First-principles data

Al2MoO6 in P42/mnm; hybrid DFT (HSE06); mean atomic volume 9.5 Å³/atom
Na3PS4 in I-43m, no spin; r²SCAN+rVV10; ΔEf -1.05 eV atom⁻¹
K2SiTe5 in I4/mcm; DD-r²SCANH with spin-orbit coupling; computed band gap 0.90 eV
HgCd2Te3 (010) in Cc; r²SCAN+rVV10; IP 5.41 eV